DFT results

2H-molybdenum ditelluride
functional: LDA
frequency of the lowest Γ-point optical mode (negative values denote imaginary frequencies): 29.06 cm^-1

Al₄NbZr in F-43m, #216, +1% (001) biaxial strain, out-of-plane dimension fixed
functional: r²SCAN
frequency of the lowest Γ-point optical mode (negative values denote imaginary frequencies): 149.9 cm^-1

germanium monosulfide in P3m1, #156, +2% (0001) biaxial strain, out-of-plane dimension fixed
functional: rev-vdW-DF2
frequency of the lowest Γ-point optical mode (negative values denote imaginary frequencies): 218.7 cm^-1

Cu₂MgBa in R-3m, #166, cell parameters taken from BaMgAu₂
functional: r²SCAN
frequency of the lowest Γ-point optical mode (negative values denote imaginary frequencies): 55.28 cm^-1

rutile iridium oxide, [100], [001] shear strain component = +2.25%
functional: MACE-MPA-0 (machine-learned potential)
frequency of the lowest Γ-point optical mode (negative values denote imaginary frequencies): 131.8 cm^-1

Al₃ScN₄ in R3m, #160, biaxially strained by +1.5% in the (0001) plane
functional: GGA-PBEsol
frequency of the lowest Γ-point optical mode (negative values denote imaginary frequencies): 102.0 cm^-1
average high-frequency dielectric constant: 5.428
polarization-averaged long-wavelength refractive index: 2.330
double refraction (n_e − n_o): -0.059

SrLiBi in P-6m2
functional: optB88-vdW
frequency of the lowest Γ-point optical mode (negative values denote imaginary frequencies): 75.00 cm^-1

ZnAu₅Sr in I-4m2, #119
functional: GGA-PBEsol
frequency of the lowest Γ-point optical mode (negative values denote imaginary frequencies): 29.40 cm^-1
phonon-limited basal-plane resistivity at room temperature: 21.88 uOhm cm
c-axis electron-phonon resistivity at room temperature: 32.40 uOhm cm
electron-phonon interaction constant lambda: 0.476
electron MFP at room temperature: 7.298 nm

Ni₇Fe in Fm-3m, #225
functional: r²SCAN
frequency of the lowest Γ-point optical mode (negative values denote imaginary frequencies): 149.8 cm^-1

NaPVO₄ in I-4, #82, cell parameters taken from NaBVO₄
functional: MACE-MPA-0 (machine-learned potential)
frequency of the lowest Γ-point optical mode (negative values denote imaginary frequencies): -85.13 cm^-1

InAu₂Y₃ in P4/mmm, #123, biaxially strained by +2% in the (100) plane
functional: HSE
frequency of the lowest Γ-point optical mode (negative values denote imaginary frequencies): 42.78 cm^-1

Pt₂Co in Immm, #71, cell parameters taken from RhPt₂
functional: GGA-PBEsol
frequency of the lowest Γ-point optical mode (negative values denote imaginary frequencies): 90.38 cm^-1

Al₂MgSe₄ in R-3m, #166
functional: rev-vdW-DF2
frequency of the lowest Γ-point optical mode (negative values denote imaginary frequencies): 39.81 cm^-1

calcium pyrophosphate in C2/m, #12
functional: MACE-MPA-0 (machine-learned potential)
frequency of the lowest Γ-point optical mode (negative values denote imaginary frequencies): 94.79 cm^-1

Cs2NaFeCl6 double perovskite in Fm-3m, +0.75% shear strain between [001] and [110]
functional: r²SCAN
frequency of the lowest Γ-point optical mode (negative values denote imaginary frequencies): 52.43 cm^-1

L12 Rh₃Zr, +3.6% (111) biaxial strain, out-of-plane dimension fixed
functional: GGA-PBEsol
frequency of the lowest Γ-point optical mode (negative values denote imaginary frequencies): 117.9 cm^-1

Ga₂AgPd₂ in P-3m1, #164
functional: PET-OMat-S (machine-learned potential)
frequency of the lowest Γ-point optical mode (negative values denote imaginary frequencies): 83.59 cm^-1

TaW3Mo4 in Pmmm, -0.75% biaxial strain in the (100) plane
functional: EAM (force field)
frequency of the lowest Γ-point optical mode (negative values denote imaginary frequencies): 96.24 cm^-1

Sc₆Mg₂O in Fm-3m, #225
functional: GGA-PBEsol
frequency of the lowest Γ-point optical mode (negative values denote imaginary frequencies): 60.63 cm^-1
electron-phonon interaction constant lambda: 0.401
electron MFP at room temperature: 3.336 nm

PbSiC in Imm2, #44
functional: GGA-PBEsol
frequency of the lowest Γ-point optical mode (negative values denote imaginary frequencies): 51.96 cm^-1

Zn₅STe₄ in R3m, #160
functional: HSE
frequency of the lowest Γ-point optical mode (negative values denote imaginary frequencies): 32.01 cm^-1

Zn₃Ru₂La in P6/mmm, #191
functional: GGA-PBEsol
frequency of the lowest Γ-point optical mode (negative values denote imaginary frequencies): 94.01 cm^-1

ScAsSSe₃ in P1, #1
functional: r²SCAN
frequency of the lowest Γ-point optical mode (negative values denote imaginary frequencies): 45.13 cm^-1

Ca2SiGeO6 in Fm-3m
functional: MACE-MPA-0 (machine-learned potential)
frequency of the lowest Γ-point optical mode (negative values denote imaginary frequencies): -182.4 cm^-1